Simulation summary

r²SCAN predicts that a Zn atom (bonded to 3 O; 3.65 Å from the defect) at an O vacancy (charge +2; the missing O was bonded to 2 Ga and 1 Zn; nearest metals Ga at 1.4 Å, Zn at 2.2 Å, Ga at 2.5 Å, Zn at 2.7 Å and Zn at 2.8 Å) in non-crystalline In–Ga–Zn oxide with [In]:[Ga]:[Zn] = 2:1:3 (remark: such values missed their lab check; a learned potential made the glass; includes a lasting rearrangement of the glass) has a C_Q (e²qQ/h) of ⁶⁷Zn of 53.7 MHz and an asymmetry parameter η of the electric field gradient tensor of 0.37.

r²SCAN gives a Zn atom (with a share of the trapped electrons; neighbours O at 1.96 and 2.00 Å; H at 2.09 Å; nearest metal Zn at 2.46 Å; 1.55 Å from the defect) at an O vacancy holding one H (charge -1; as H on metal; the missing O was bonded to 4 Zn; nearest metals Zn at 1.6 Å, Zn at 1.8 Å, Zn at 2.1 Å, Zn at 2.3 Å and Zn at 3.1 Å) in a-GaZnO (Ga:Zn = 1:5) (remark: such values missed their lab check; a learned potential made the glass; it may ionize in a larger cell; metals trap two of the electrons, and in HSE06 such forms are almost never as stable as charge +1) a C_Q (e²qQ/h) of ⁶⁷Zn of 27.1 MHz and an asymmetry parameter η of the electric field gradient tensor of 0.49.

r²SCAN predicts that a Zn atom (bonded to 4 O; 2.45 Å from the defect) at interstitial H (charge -1; as a hydroxyl; nearest metals Ga at 2.4 Å, Zn at 2.4 Å, Zn at 2.5 Å, Ga at 3.0 Å and Ga at 3.4 Å) in a-GaZnO (Ga:Zn = 2:1) (remark: such values missed their lab check; a learned potential made the glass; metals trap two of the electrons; includes a lasting rearrangement of the glass) has a C_Q (e²qQ/h) of ⁶⁷Zn of 22.7 MHz and an asymmetry parameter η of the electric field gradient tensor of 0.81.

r²SCAN gives a Zn atom (bonded to 3 O and 1 H; to 4 O without the defect; 2.21 Å from the defect) at interstitial H (charge -1; as H on metal; nearest metals Ga at 1.6 Å, Zn at 2.2 Å, Zn at 2.6 Å, Ga at 3.1 Å and Ga at 3.2 Å) in amorphous In-Ga-Zn oxide (In:Ga:Zn = 1:2:1) (remark: such values missed their lab check; a learned potential made the glass; usually not the lowest form at this charge; includes a lasting rearrangement of the glass) a C_Q (e²qQ/h) of ⁶⁷Zn of 37.7 MHz and an asymmetry parameter η of the electric field gradient tensor of 0.88.